First-principles data

Crystal  Symmetry  Functional  Result
Cs2AgPBr6  Fm-3m  r2SCAN+rVV10, averaged at 300 K  average hole effective mass 0.35 m₀
PtRhSe2I2  P2/m, no. 10  r2SCAN+rVV10, averaged at 300 K  average hole effective mass 1.36 m₀
Cd3Te2Br2  P-4m2  r2SCAN+rVV10, averaged at 300 K  average hole effective mass 0.79 m₀
rhombohedral ZrNBr  R-3m, No. 166  r2SCAN+D4, averaged at 300 K  average hole effective mass 1.15 m₀
hexagonal Mn<sub>2</sub>SeS  P6<sub>3</sub>/mmc, No. 194  r2SCAN, averaged at 300 K  average hole effective mass 0.55 m₀
trigonal ThZrN<sub>2</sub>S  P3m1, No. 156  r2SCAN, averaged at 300 K  average hole effective mass 0.78 m₀
rhombohedral lithium lanthanum iron oxide LiLa<sub>2</sub>FeO<sub>6</sub>  R-3, No. 148  r2SCAN, averaged at 300 K  average hole effective mass 2.74 m₀
trigonal BiSI  P3m1, No. 156  r2SCAN+rVV10, averaged at 300 K  average hole effective mass 1.01 m₀
tetragonal InSnSeCl  P4/nmm, No. 129  r2SCAN, averaged at 300 K  average hole effective mass 0.15 m₀
cubic iron nitride FeN  F-43m, No. 216  r2SCAN, averaged at 300 K  average hole effective mass 0.68 m₀
orthorhombic MgTeO<sub>4</sub>  Cmmm, No. 65  r2SCAN+rVV10, averaged at 300 K  average hole effective mass 1.64 m₀
Mn4Se3S  Pm-3m  r2SCAN+rVV10, averaged at 300 K  average hole effective mass 0.56 m₀
orthorhombic CsCaICl<sub>2</sub>  Cmcm, No. 63  r2SCAN+rVV10, averaged at 300 K  average hole effective mass 1.09 m₀
rhombohedral Bi<sub>2</sub>InSe<sub>4</sub>I  R3m, No. 160  r2SCAN+rVV10, averaged at 300 K  average hole effective mass 1.94 m₀
trigonal SiPCl  P-3m1, No. 164  r2SCAN+rVV10, averaged at 300 K  average hole effective mass 0.91 m₀
tetragonal Tl<sub>2</sub>CdGeTe<sub>4</sub>  I-42m, No. 121  r2SCAN+rVV10, averaged at 300 K  average hole effective mass 0.45 m₀
orthorhombic Zn<sub>2</sub>Al<sub>3</sub>Sb<sub>3</sub>Se<sub>2</sub>  Imm2, No. 44  a calculation of effective masses (r2SCAN on HSE06's structure, without spin-orbit coupling)  average hole effective mass 0.30 m₀; electron density-of-states effective mass 0.13 m₀; minimum directional electron effective mass 0.13 m₀; effective electron mass m<sub>n</sub>* in the direction of largest mass 0.15 m₀; splitting between the lowest and next conduction bands at the conduction band minimum 0.84 eV; hole DOS mass 0.74 m₀
tetragonal SbOI  P4/nmm, No. 129  r2SCAN+D4, averaged at 300 K  average hole effective mass 0.82 m₀
orthorhombic LiGeBr<sub>3</sub>  Pnma, No. 62  r2SCAN+rVV10, averaged at 300 K  average hole effective mass 2.18 m₀
tetragonal Th<sub>2</sub>PON  I-4m2, No. 119  a calculation of effective masses (r2SCAN on HSE06's structure, without spin-orbit coupling)  average hole effective mass 0.47 m₀; electron density-of-states effective mass 0.55 m₀; minimum directional electron effective mass 0.36 m₀; effective electron mass m<sub>n</sub>* in the direction of largest mass 1.81 m₀; splitting between the lowest and next conduction bands at the conduction band minimum 0.15 eV; density-of-states mass m<sub>d</sub>* for holes calculated with r2SCAN 1.84 m₀
trigonal SrMg<sub>5</sub>SbAs<sub>3</sub>  P3m1, No. 156  r2SCAN+rVV10, averaged at 300 K  average hole effective mass 0.77 m₀
LiPSe2  Pc  r2SCAN, averaged at 300 K  average hole effective mass 0.73 m₀
cubic rubidium sodium indium iodide Rb<sub>2</sub>NaInI<sub>6</sub>  Fm-3m, No. 225  r2SCAN+rVV10, averaged at 300 K  average hole effective mass 1.25 m₀
monoclinic strontium mercury tungsten oxide Sr<sub>2</sub>HgWO<sub>6</sub>  C2/m, No. 12  r2SCAN, averaged at 300 K  average hole effective mass 0.81 m₀